Simulation summary

clean (1-102) facet of α-phase Al2O3, ordered monolayer of the phosphonic acid C6H7O3P (R-PO(OH)2 → RPO3H* + H*, R = phenyl, H* on a surface anion); rev-vdW-DF2 (remark: not checked against measurements; a small difference, which magnifies errors; at one density or more, protons moved, so the layer isn't quite the equation's product); reaction energy per added molecule (on going from 2.74 to 4.11 per nm², negative if favourable) -4.4 eV
bare (001)-oriented monoclinic ZrO2 surface, ordered monolayer of the amine C4H11N (R-NH2 → RNH2*, R = butyl); rev-vdW-DF2 (remark: not checked against measurements; the surface may rebuild to a lower form; a small difference, which magnifies errors; at one density or more, includes a rearrangement of the surface); reaction energy per added molecule (on going from 2.48 to 3.73 per nm², negative if favourable) -1.3 eV